{"compound": "Yb(110) (Fm-3m)/CdTe(110) (F-43m) interface", "method": "r2SCAN+rVV10 with HSE06 band edges", "remark": "this method failed a lab check: a barrier's change between two metals on one substrate", "electron barrier [eV]": -0.174, "hole barrier [eV]": 1.46}
{"compound": "CsAuCl3(112) (I4/mmm) with a Lu2Sn2O7(110) (Fd-3m) overlayer", "method": "r2SCAN+rVV10 with HSE06 band edges", "valence offset (film less substrate) [eV]": -0.805, "conduction offset (film less substrate) [eV]": 2.81}
{"compound": "Bi(0001)/Ta2O5(111) (B-type pentoxide type) interface", "method": "r2SCAN+rVV10", "remark": "this method failed a lab check: a work of adhesion's change between two substrates", "work of separation [J/m²]": 0.330, "work of adhesion (at most twice the metal's surface energy) [J/m²]": 0.333}
{"compound": "Sr2PdO3(001) (Immm) with a CaF2(110) (Fm-3m) overlayer", "method": "r2SCAN+rVV10 with HSE06 band edges", "valence offset (film less substrate) [eV]": -4.29, "conduction offset (film less substrate) [eV]": 3.17}
{"compound": "SiO2(10-10) (P3_221) with a RbDyS2(10-14) (R-3m) overlayer", "method": "r2SCAN+rVV10 with HSE06 band edges", "remark": "4f levels left out", "valence offset (film less substrate) [eV]": 4.53, "conduction offset (film less substrate) [eV]": -0.199}
{"compound": "Pd(111)/Ga2O3(010) (β-gallia structure) interface", "method": "r2SCAN+rVV10", "spacing [Å]": 1.90}
{"compound": "Cu3TaS4(100) (P-43m) with a Ga2AsP(001) (P-4m2) [zincblende (100)] overlayer, fit 3", "method": "r2SCAN+rVV10 with HSE06 band edges", "valence offset (film less substrate) [eV]": 1.65, "conduction offset (film less substrate) [eV]": 0.565}
{"compound": "ThNi2(0001) (P6/mmm) on top of SrMg2N2(0001) (P-3m1)", "method": "r2SCAN+rVV10", "shortest distance across [Å]": 1.92, "interface dipole [eV]": 2.56}